Simulation summary

gaseous tris(N,N'-diisopropylformamidinato)yttrium (Y(iPr-fmd)3), C atom (bonded to H, N and 2 C; one of 6 alike), single molecule in vacuum
functional: RPBE ΔSCF on r2SCAN+rVV10 geometries
remark: its lab check passed, but lacked some of these elements
E$_{B}$(C 1s) (E$_{vac}$ = 0, calibrated to one experimental line): 290.82 eV
C 1s core-level shift with respect to C bound to 4 H atoms in gaseous CH$_{4}$: -0.02 eV

cubic boron monoarsenide, Ge substitutional on As (Ge$_{\mathrm{As}}$), q = -1, defect density 1×10²⁰ cm⁻³, RTA at 300 K, without phonon-carrier scattering
functional: r2SCAN + T-matrix and Boltzmann transport
remark: this method missed its lab check on dopants that give free carriers; the change in the bonds probably reaches beyond the atoms calculated
50% accumulation frequency of the lattice thermal conductivity: 5.4 THz
phonon mean free path at 50% cumulative thermal conductivity: 600 nm

O_i defect in amorphous Ga-Zn oxide, cation ratio Ga:Zn = 2:1, local structure when q = 0: peroxide unit, one O bound to Ga/Zn/Zn at 1.90/2.15/2.31 Å, the other to Zn/Zn at 2.01/2.04 Å
functional: HISS
remark: a learned potential made the glass; not checked against measurements, and a related check on crystals missed; a single hole may be bound too weakly; one site in one model
trap depth E$_{c}$ − E$_{t}$ (0/-1): 1.84 eV
trap depth E$_{c}$ − E$_{t}$ (-1/-2): 2.06 eV
trap level E$_{t}$ − E$_{v}$ (0/-1): 2.16 eV
trap level E$_{t}$ − E$_{v}$ (-1/-2): 1.94 eV

bare TiN(100), surface Ti atom (bonded to 5 N, and to O of the adsorbate; 0.1 Å above the adsorbate-free surface's top heavy atom; one of 2 alike) beside intact adsorbed O2, coverage 0.86 per nm²
functional: RPBE ΔSCF on r2SCAN+rVV10 geometries
remark: its lab check passed, but had no case like this; its calibration, in a metal, may not carry over
Ti 2p3/2 core-electron binding energy (CEBE) from E$_{F}$ on a scale anchored to one measured line: 455.23 eV

bcc Mo(110) / C11b MoSi2(110) junction, stacking from bottom to top, 10:4 coincidence cell, strain ≤ 0.7%, close-packed rows rotated by 4° from one crystal to the next
functional: DFT-PBEsol
remark: the same calculation in r2SCAN missed its lab check; an idealized interface
work of adhesion of MoSi$_{2}$ on Mo: 4.57 J/m2

gaseous Si(NCO)⁻, triplet, anion of: (isocyanato)silicon
functional: B2GP-PLYP-D3(BJ)//ωB97X-D3(BJ)
remark: the singlet is spin-contaminated, so the true gap is probably about twice this
E$_{el}$(S = 0) − E$_{el}$(S = 1): 0.21 eV

rhombohedral MgIr$_{3}$Si$_{7}$ (space group R$\bar{3}$c), DFT-r2SCAN optimised crystal structure
functional: DFT-r2SCAN
resistivity–mean free path product for transport along a, constant-λ approximation: 26.5 ×10⁻¹⁶ Ω m²
product of bulk resistivity and electron mean free path for current along c, with constant mean free path: 28.0 ×10⁻¹⁶ Ω m²
resistivity × mean free path (constant MFP, based on direction-averaged conductivity): 27.0 ×10⁻¹⁶ Ω m²

ferroelectric lithium metatantalate, Mo substitutional on Li (Mo$_{\mathrm{Li}}$)
functional: DD-RSH-CAM
FWHM at 300 K of the luminescence from electron capture by a centre of charge +4: 0.79 eV

amorphous Al$_{2}$O$_{3}$ with 7.2 OH/nm², reaction O-H* + MoCp2H2 → O-MoH2(C5H5)* + CpH (MoCp2H2 = bis(cyclopentadienyl)dihydridomolybdenum) at a full inhibitor layer of bis(dimethylamino)dimethylsilane (bound by SiMe2(NMe2)2 + H* → SiC4H12N* + C2H7N; 1.8 per nm²), less one molecule per cell,, 10 Pa gas pressure, 1.11 nm² cell
functional: transition-state theory on r2SCAN+rVV10
remark: not checked against measurements; one patch of a glass that a learned potential made; the slab has a lower form; with estimated vibrations
E$_{a}$(from adsorbed state, 250 °C) in the Arrhenius rate law: 1.87 eV
log10 of the frequency factor for reaction of the adsorbed molecule in s⁻¹ at 250 °C: 11.5
log10 of the first-order rate constant for reaction of the adsorbed species, in s⁻¹, at 250 °C: -6.5
log10(k_−1/s⁻¹) for the reverse step at 250 °C: 7.9
lg of the reactive collision probability at the surface at 250 °C: -13.9

amorphous InGaZnO$_{4}$ with a low mass density of 5.24 g cm⁻³, O atom (bonded to 2 In and 2 Zn; 2.76 Å from the defect) at an O vacancy holding two H (charge 0; as two H on metals; the missing O was bonded to 2 Ga and 1 Zn; nearest metals Ga at 1.9 Å, Zn at 2.1 Å, Ga at 2.2 Å, In at 3.4 Å and Ga at 3.7 Å)
functional: LAK on r2SCAN geometries
remark: such values missed their lab check; a learned potential made the glass
NQCC C_Q for ¹⁷O: -1.74 MHz

gas-phase dissociative ionization e⁻ + HMe-amd → CH3NHCNCH3 + CH3⁺ + 2 e⁻, parent molecule: N,N'-dimethylacetamidine
functional: ωB97M-V//ωB97X-D3(BJ)
thermodynamic threshold (T = 0 K): 13.56 eV

gaseous BrF3, name: bromine trifluoride
functional: ωB97M-V//ωB97X-D3(BJ)
Br 4p character of the added electron's orbital in the geometry-optimised anion: 65 %
F 2p character of the added electron's orbital in the geometry-optimised anion: 32 %
r.m.s. radius of the attached electron's orbital in the geometry-optimised anion: 1.6 Å

Si(OEt)4 adsorbed on Si(111), with one H on each top Si atom, adsorbed as the whole molecule, 0.87 per square nanometre
functional: r2SCAN+rVV10
net Bader charge of the adsorbate: -0.03 e
adsorption-induced vacuum level shift: -0.21 eV

1L-NbOCl$_{2}$ in the NbOI$_{2}$-type phase, at +2% strain along the halogen-bridged axis with the other axis held, relaxed from a polar start
functional: HSE06 on r2SCAN+rVV10 geometries
remark: not checked against measurements
in-plane 2D polarization: 136 pC/m
Z$_{eff}$ per metal atom over its polar displacement: 9.6 e

AlHI on Al-terminated Al$_{3}$Ta(110)
functional: r2SCAN+rVV10//rev-vdW-DF2
remark: the same calculation in rev-vdW-DF2 missed its lab check
ΔE$_{f}$ vs. Al(s) and HI(g): -1.80 eV

intermediate in the aqueous cleavage of the Si-F bond of SiH3-F by acid hydrolysis with H3O⁺, 3 further explicit waters, etchant at 1 mol/L, associative path; at this point: adduct
functional: ωB97M-V/SMD//B3LYP-D4
Wiberg bond index of the Si–F bond to the leaving group: 0.52
q$_{IAO}$(central Si): 1.07 e
IAO charge on the leaving F: -0.65 e
Wiberg bond order of the new Si–O bond: 0.23

Co–Te pair (neutral atoms, isolated), state: lowest found, energy reference: free atoms
functional: scalar-relativistic CCSD(T)
remark: not checked against measurements; less sure, as one determinant describes the pair poorly
interaction energy at a separation of 2 Å: -1.310 eV
interaction energy at a separation of 2.2 Å: -2.111 eV

amorphous In2O3, O atom (bonded to 4 In at 2.06 to 2.60 Å), defect-free, quenched sample 4
functional: HSE06 on r2SCAN geometries
remark: such values missed their lab check; a learned potential made the glass
NQCC C_Q for ¹⁷O: -1.94 MHz

2H-WS$_{2}$ (space group P63/mmc) with Cl replacing 2.08% of the S atoms (7.7×10²⁰ cm⁻³), periodically doped layered bulk, dopants neutral, r2SCAN+rVV10 cell kept as before doping
functional: r2SCAN on r2SCAN+rVV10 geometries
remark: the same calculation in HSE06 missed its lab check
optical effective mass change with SOC relative to the value without SOC (undoped host, rigid bands, equal electron count): 5 %

polar orthorhombic Hf$_{0.5}$Zr$_{0.5}$O$_{2}$ (space group Pca2_1) with 12.5% of the cations replaced by Lu and 12.5% by Nb, stress-free cell, one SQS of composition Hf$_{12}$Zr$_{12}$Lu$_{4}$Nb$_{4}$O$_{64}$, uniform +P to -P reversal, polar ↔ spacer layers
functional: DFT (LDA)
remark: not checked against measurements; the band's highest image may be no saddle; another path to the same state is lower
energy barrier for polarization reversal: 126.0 meV per formula unit

Si$_{2}$H$_{6}$ on the bare RuAl(110) surface, coverage 1.00 per nm², reacted: split into 2 × SiH (on Ru) and 4 × H (on Ru), 4 Si-H and 1 Si-Si bonds opened
functional: r2SCAN+rVV10
shortest bond from adsorbate Si to surface Ru: 2.27 Å
shortest bond from adsorbate H to surface Ru: 1.76 Å

monolayer α-In$_{2}$Se$_{3}$ (tetrahedral side down) sliding over monolayer α-In$_{2}$Se$_{3}$ (tetrahedral side up) from the AcBbA BcCaB to the AcBbA CaAbC configuration, in-plane lattice strained -4% along both axes, site letters run upward, cations lowercase and anions uppercase
functional: optB86b-vdW
remark: not checked against measurements; a layer's own planes slip at some shifts, so it may keep its form only by symmetry; sensitive to the choice of valence shells
line energy of a shear domain wall in the Frenkel-Kontorova model: 0.596 eV/nm
formation energy of a tensile domain wall within the FK model: 1.139 eV/nm
Frenkel–Kontorova soliton width for a tensile wall: 7.38 nm

reaction ZrI4* → ZrI3* + I* on Si-terminated ZrSi2(021) (axes c < a < b)
functional: RPBE//rev-vdW-DF2
transition-state energy relative to the adsorbed reactant: 0.35 eV
apparent activation barrier, referenced to the gas-phase reactant: -0.26 eV

perovskite cell of 4 SrTiO$_{3}$ units with 1 of its titanium atoms replaced by zirconium, P1 phase, (111) thin film with -2% in-plane biaxial strain, axes a$_{pc}$ ≤ b$_{pc}$ ≤ c$_{pc}$
functional: DFT (LDA)
remark: not checked against measurements; for one orientation of the dopants
cell length a: 3.856 Å
unit cell parameter b: 3.873 Å
cell length c: 3.902 Å
unit-cell volume per formula unit (V/Z): 58.23 Å^3
average cation–anion–cation bond angle between linked octahedra: 164.6 °
maximum deviation from 90° of the angles between lattice vectors: 1.7 °

C_Se adjacent to V_Se in the same Se plane, free-standing 2H-WSe$_{2}$ single layer
functional: r2SCAN+rVV10
lowest-energy charge state for a mid-gap Fermi level: 0.00 e

Si–Si bond rupture in aqueous medium with HF$_{2}$⁻ as the etching species (silicon represented by the cluster Si(SiH$_{3}$)$_{2}$(OH)–SiH$_{3}$), 4 additional explicit water molecules, 1 M etchant, associative pathway, not the lowest path found
functional: LC-ωPBE-D3(BJ)/SMD//B3LYP-D4
remark: this method missed its lab check
Gibbs energy of activation at 25 °C taken as the largest increase from the reactants or any preceding minimum: 93.8 kJ/mol

the reaction RuH(PF2)(PF3)2* → RuH(PF3)2* + PF2* on Ru(0001)
functional: rev-vdW-DF2
remark: this method missed its lab check; the saddle has no imaginary mode on a rigid slab; an earlier saddle may be higher
transition-state energy relative to the adsorbed reactant: 0.73 eV

gas-phase reaction Sn(CF3)4 → Sn(CF3)3 + CF3
functional: ωB97M-V//PBE0-D3(BJ)
bond dissociation enthalpy (BDE) at 298 K: 258.5 kJ/mol
ΔG$_{r}$ at 298 K and 1 bar: 201 kJ/mol
ΔG$_{r}$ at 500 K and 1 bar: 159 kJ/mol
ΔG$_{r}$ at 700 K and 1 bar: 118 kJ/mol

bare Cu(111) slab, tetrakis(tert-butoxo)hafnium adsorbed on a full inhibitor layer of butanethiol (bound by BuSH → C4H9S* + ½ H2; 6.1 per nm²), surface cell area 1.48 nm²
functional: transition-state theory on optB88-vdW//r2SCAN+rVV10
remark: not checked against measurements; with estimated vibrations
log10 of the first-order rate constant for molecular desorption in s⁻¹ at 150 °C: 11.4

the aqueous cleavage of the Si-O bond of SiF2-O in the ring SiF2O(SiH2O) (a cluster model of strained SiO2) by OH⁻, 3 further explicit waters, etchant at 1 mol/L, associative path
functional: ωB97M-V/SMD//B3LYP-D4
remark: this method missed its lab check; no saddle was found, so a constrained structure stands in for it
ΔE$_{el}$(separated reactants → TS1, Si–O formation + H transfer): -19.8 kJ/mol

reaction Ti(C$_{2}$H$_{5}$)Br$_{3}$* + H* → TiBr$_{3}$* + C$_{2}$H$_{6}$* on Al-terminated γ-TiAl(110)
functional: rev-vdW-DF2
remark: a much lower path may exist
stretched Ti-C bond length in the TS geometry (bond breaking): 2.28 Å
forming C-H bond distance at the TS: 1.65 Å
ν$_{imag}$ of the transition state (magnitude, slab frozen): 523 cm^-1
net atomic Bader charges summed over the adsorbate in the transition state: -1.57 e
E$_{ZPE}$(TS) − E$_{ZPE}$(IS): -0.03 eV

gas-phase unimolecular decomposition of the Co(CO)$_{2}$(NO)(OH$_{2}$) cation to the Co(CO)(NO)(OH$_{2}$) cation and neutral CO
functional: ωB97M-V//ωB97X-D3(BJ)
remark: not checked against measurements; far from the other functionals; spin-contaminated
ΔE$_{diss}$(0 K): 0.88 eV